First-principles data

[HSE06 ΔSCF on r2SCAN+rVV10 geometries] α-cristobalite SiO2(101) with 2.4 OSiMe3 and 2.4 OH per nm², surface Si atom (bonded to O and 2 C, and to C of the adsorbate; 1.3 Å below the adsorbate-free surface's top heavy atom) beside reacted NiCp2 (turned into C11H13Ni (with CH3 from the slab, on Si)), coverage 0.61 per nm² (remark: its lab check passed, but had no case like this; one of several forms of this termination; other products may be lower): Si 2p3/2 core ionization energy (relative to the vacuum level of the surface with no adsorbate, calibrated using one experimental peak) = 105.38 eV, Si 2p3/2 BE shift from the substrate signal = -2.49 eV
[r2SCAN ΔSCF on r2SCAN+rVV10 geometries] Si₀.₅Ge₀.₅(100) surface with OH bound to the Si atom and H to the Ge atom of each dimer, on alternating sides of the row, Si atom (in SiH3; bonded to 3 H, and to Si of the surface) of reacted Si2H6 (split into SiH3 (on Si) and H4OSi (with OH from the slab, with no bond to the surface)), adsorbate coverage of 0.82 per nm² (remark: its lab check passed, but had no case like this; one random arrangement of the alloy; other products may be lower): Si 2p3/2 core ionization energy (relative to the vacuum level of the surface with no adsorbate, calibrated using one experimental peak) = 104.48 eV, Si 2p3/2 BE shift from the substrate signal = 0.85 eV, Si 2p3/2 BE shift from the substrate line (initial-state part only) = -0.33 eV, relaxation contribution to the Si 2p3/2 chemical shift with respect to the substrate peak = 1.18 eV
[r2SCAN ΔSCF on r2SCAN+rVV10 geometries] chlorine-terminated silicon (111) with one chlorine atom on each outermost silicon atom, surface Si atom (bonded to 3 Si, and to Cl of the adsorbate; 2.7 Å below the adsorbate-free surface's top heavy atom) beside reacted ClF3 (split into Cl (on Si), 2 × F (on Si) and Cl2FSi (with Cl2Si from the slab, with no bond to the surface)), adsorbate coverage of 0.87 per nm² (remark: other products may be lower): Si 2p3/2 core ionization energy (relative to the vacuum level of the surface with no adsorbate, calibrated using one experimental peak) = 105.79 eV, Si 2p3/2 BE shift from the substrate signal = 0.73 eV, Si 2p3/2 BE shift from the substrate line (initial-state part only) = 0.57 eV, relaxation contribution to the Si 2p3/2 chemical shift with respect to the substrate peak = 0.16 eV
[r2SCAN ΔSCF on r2SCAN+rVV10 geometries] Ir(111), with a quarter layer of O in fcc hollows (2×2), Si atom (in C4H11NSi; bonded to H and N, and to O and Ir of the surface) of reacted SiH3(NEt2) (split into C4H11NSi (on Ir and O), OH (with O from the slab, with no bond to the surface) and H (on Ir)), coverage 0.98 per nm² (remark: its lab check passed, but had no case like this; other products may be lower): Si 2p3/2 core-level binding energy relative to EF (calibrated against one experimental peak) = 100.15 eV
[r2SCAN ΔSCF on r2SCAN+rVV10 geometries] NiSi(010) (clean surface, Pnma indexing, b = shortest axis), surface Si atom (bonded to 4 Ni and Si, and to C of the adsorbate; 0.2 Å above the adsorbate-free surface's top heavy atom; one of 2 alike) beside intact adsorbed dicobalt hexacarbonyl tert-butylacetylene, adsorbate coverage of 0.44 per nm² (remark: its lab check passed, but had no case like this; the thin slab distorts; the surface is metastable, as it has a lower form; partly dissociated, with a bond stretched by over 18%; a bond of the surface opens): Si 2p3/2 core-level binding energy relative to EF (calibrated against one experimental peak) = 99.37 eV, Si 2p3/2 BE shift from the substrate signal = -0.20 eV, Si 2p3/2 BE shift from the substrate line (initial-state part only) = -0.37 eV, relaxation contribution to the Si 2p3/2 chemical shift with respect to the substrate peak = 0.17 eV
[HSE06 ΔSCF on r2SCAN+rVV10 geometries] bare β-Si3N4(10-10), surface Si atom (bonded to 3 N, and to F of the adsorbate; 0.4 Å above the adsorbate-free surface's top heavy atom; one of 2 alike) beside reacted WF6 (split into F4W (on N) and 2 × F (on Si)), coverage 0.76 per nm² (remark: its lab check passed, but had no case like this; other products may be lower): Si 2p3/2 core ionization energy (relative to the vacuum level of the surface with no adsorbate, calibrated using one experimental peak) = 108.52 eV, Si 2p3/2 BE shift from the substrate signal = 1.09 eV
[r2SCAN ΔSCF on r2SCAN+rVV10 geometries] bare Cu(111), Si atom (bonded to 3 H and N, and to 2 Cu of the surface) of intact adsorbed (di-sec-butylamino)silane, coverage 1.14 per nm² (remark: its lab check passed, but had no case like this): Si 2p3/2 core-level binding energy relative to EF (calibrated against one experimental peak) = 100.49 eV
[HSE06 ΔSCF on r2SCAN+rVV10 geometries] hydroxylated monoclinic ZrO₂(1̄11) surface (4.5 bridging OH/nm²), Si atom (bonded to 4 Cl, and to 2 O of the surface) of intact adsorbed SiCl4, adsorbate coverage of 0.75 per nm² (remark: its lab check passed, but had no case like this; partly dissociated, with a bond stretched by over 18%; a bond of the surface opens): Si 2p3/2 core ionization energy (relative to the vacuum level of the surface with no adsorbate, calibrated using one experimental peak) = 107.88 eV
[PBEsol ΔSCF on r2SCAN+rVV10 geometries] bare anatase TiO2(101), Si atom (in ClH2Si; bonded to 2 H and Cl, and to O of the surface) of reacted SiH2Cl2 (split into ClH2Si (on O and Ti) and Cl (on Ti)), coverage 0.86 per nm² (remark: its lab check passed, but had no case like this; other products may be lower): Si 2p3/2 core ionization energy (relative to the vacuum level of the surface with no adsorbate, calibrated using one experimental peak) = 107.08 eV